Calculations on the transition state in the aqueous oxidation of the Ge-Si bond of Ge(SiH3)3-SiH3 (a cluster model of SiGe) by H2O2 (3 further explicit waters, etchant at 1 mol/L, one-step oxidation; at this point: Ge-O forms, Si-O forms, Ge-Si breaks, O-O breaks and 3 H transfers) with B3LYP-D4/C-PCM yield a germanium–silicon separation along the bond to the leaving group of 2.716 angstrom, an abs(ν_imag) of 55 cm^-1, a Ge-O distance (forming bond) of 2.820 angstrom and an angle between the forming bond and the leaving-group bond of 37 °.
With r2SCAN + Boltzmann transport with a constant mean free path, we obtain for BaAuSn3 in I4mm (crystal structure from r2SCAN) (remark: not checked against measurements) an orbital contribution to the transverse MR ratio (3-axis avg., B·λ = 100 T·nm) of 1.3 %, an orbital contribution to the transverse MR ratio (3-axis avg., B·λ = 1000 T·nm) of 23 %, a longitudinal orbital magnetoresistance Δρ/ρ at Bℓ = 100 T nm, averaged over three axes of 0.36 % and a longitudinal orbital magnetoresistance Δρ/ρ at Bℓ = 1000 T nm, averaged over three axes of 3.7 %.
With ωB97M-V/C-PCM//B3LYP-D4, we obtain for the aqueous reaction H2O2 + In(OH)2(SbH2)(H2O) → H2O + In(OH)2(OSbH2)(H2O) (undissociated molecules at 1 mol/L in pure water, no explicit solvent) (remark: checked against only a few measurements) a Gibbs free energy of reaction at 25 °C of -270.0 kJ mol⁻¹.
Calculations on the N-for-O substitution in amorphous In-Ga oxide with 1 In to every 1 Ga (at an O site originally bonded to Ga at 1.82 Å, In at 2.03 Å, Ga at 2.11 Å) with hybrid DFT (HSE06) (remark: a learned potential made the glass; not checked against measurements, and a related check on crystals missed; the RPA puts such levels lower in energy; one site in one model; includes a lasting rearrangement of the glass) yield a (+1/−1) charge transition level below the CBM of 0.74 eV.
With r2SCAN+rVV10, we obtain for Al+Ta co-substituted HfO2 with the tetragonal P42/nmc structure (cation-site fractions: 6.25% Al, 6.25% Ta) (stress-free, Hf28Al2Ta2O64 SQS supercell, one configuration) (remark: the tetragonal cell is distorted, and is tetragonal only on average) a Z*(Al), mean of 3.24 e, a Z*(Hf), mean of 5.15 e, a Z*(Ta), mean of 6.08 e and a Z*(O), mean of -2.54 e.
Calculations on Hf on Ru's site at the I2 stacking fault on (0001) in Ru in P63/mmc with PBEsol on r2SCAN geometries (remark: not checked against measurements) yield a segregation energy at the site closest to the fault plane (negative = bound) of -0.550 eV.
With B2GP-PLYP-D3(BJ)//ωB97X-D3(BJ), we obtain for the gas-phase dissociation GeH(OH)3 → Ge(OH)3 + H (remark: not checked against measurements) a bond dissociation energy D_0 of 3.46 eV.
With rev-vdW-DF2//r2SCAN+rVV10, we obtain for the reaction C6H6N* + H2 → aniline + H* at a full inhibitor layer of aniline (bound by aniline + OH* → C6H6N* + H2O; 2.7 per nm²) on non-crystalline TiO2 with 4.1 surface OH groups per square nanometer (lateral cell area: 1.46 nm²) (remark: r2SCAN+rVV10 missed its lab check on layers' densities and losses; one patch of a glass that a learned potential made) a ΔE‡ (from the adsorbed state) of 1.17 eV, an ETS relative to the separated reactants of 1.03 eV, a final-state energy with products adsorbed, relative to reactants at infinite separation of 0.32 eV, a net reaction energy with reactants and products at infinite separation of 1.38 eV and a gaseous product desorption energy of 1.06 eV.
With rev-vdW-DF2, we obtain for the elementary step MoOCl4* → MoOCl3* + Cl* on Si-terminated MoSi2(10-11) (hexagonal phase) (remark: this method missed its lab check; it probably has a faster way to split) an activation energy from the adsorbed reactant of 0.13 eV and an Ea,app (from the gas-phase reactant) of -3.13 eV.
With DFT (r2SCAN), we obtain for fluorine incorporated on the nitrogen sublattice neighboring a hydrogen interstitial in hexagonal GaN (minimum-energy configuration at every charge state) (remark: the pair may not be bound; not checked against measurements) a (+3/+1) charge transition level above the VBM of 0.58 eV, a d(ET − EV)/dp, +3/+1 level of -13 meV/GPa and a rate of change with pressure of EC − ET for the (+3/+1) level of 49 meV/GPa.
With r2SCAN+rVV10, we obtain for hexagonal wurtzite Al0.67Sc0.33N with 4.17% anion-site P doping (stress-free, Al32Sc16P2N46 SQS supercell, one configuration) a clamped static relative permittivity perpendicular to the c axis of 9.86 and a static k value along c at fixed strain of 12.92.
With r2SCAN+rVV10, we obtain for a C atom (bonded to H, O and 2 C) of intact adsorbed iPrOH on fluorinated monoclinic HfO2(-111), with 18.3 F per nm² (coverage 0.76 per nm²) (remark: the surface is metastable, as it has a lower form; a bond of the surface opens) a r(C-H) of 1.09 angstrom, a r(C-O) of 1.49 angstrom, a C–C bond length of 1.51 angstrom and a height along the surface normal, measured from the adsorbate-free slab's topmost heavy atom of 1.3 angstrom.
With transition-state theory on optB88-vdW//r2SCAN+rVV10, we obtain for the reaction Mo(CO)5* + H2 → Mo(CO)4(H2)* + CO on β-Si3N4(0001) with 6.0 OH and 6.0 NH per nm², carrying the product of Mo(CO)6 → Mo(CO)5* + CO (1.50 nm² supercell, gas pressure 10 Pa) (remark: not checked against measurements; the ligand could probably leave far faster unaided; the slab has a lower form) a log10 of the site-normalized net reaction rate in s⁻¹ at 150 °C, with competing channels neglected of -7.5, a log10 of the site-normalized net reaction rate in s⁻¹ at 250 °C, with competing channels neglected of -4.9, a log10 of the site-normalized net reaction rate in s⁻¹ at 350 °C, with competing channels neglected of -3.1 and a log10 of the site-normalized net reaction rate in s⁻¹ at 450 °C, with competing channels neglected of -1.8.
Calculations on substitutional Ag on the Rh site at the maximum of the generalized stacking fault energy (GSFE) curve for 1/6[11-2] slip on the (111) plane in Rh in Fm-3m with DFT (r2SCAN) (remark: not checked against measurements) yield a segregation energy at the site closest to the fault plane (negative = bound) of -0.197 eV and a change in fault energy per 1% of sites, estimated for a dilute random solid solution of -7.4 mJ/m².
With HSE06-D3(BJ)//r2SCAN+rVV10, we obtain for the reaction Ge2H6(g) → GeH3* + GeH3* (dissociative adsorption; GeH3 goes to the Ge atom and GeH3 to the Si atom) at two neighbouring rebonded atoms at a step's foot (bare Si and bare Ge) on otherwise H-terminated Si(001)-(2×1) with rebonded SB steps (4.73 nm² slab cell) (remark: r2SCAN+rVV10 missed its lab check on barriers; other bonds change too; the product isn't quite the equation's) a barrier for the reverse reaction of 1.19 eV.
Calculations on α-Ga2O3 in R-3c with PBEsol (partly with r2SCAN force constants) + 3- and 4-phonon and isotope scattering (remark: not checked against measurements) yield an average scattering rate τ⁻¹ of 1.5 THz phonons at 300 K of 43 ns⁻¹, an average scattering rate τ⁻¹ of 2 THz phonons at 300 K of 76 ns⁻¹, an average scattering rate τ⁻¹ of 3 THz phonons at 300 K of 200 ns⁻¹, an average scattering rate τ⁻¹ of 4 THz phonons at 300 K of 380 ns⁻¹, an average scattering rate τ⁻¹ of 6 THz phonons at 300 K of 420 ns⁻¹ and an average scattering rate τ⁻¹ of 8 THz phonons at 300 K of 940 ns⁻¹.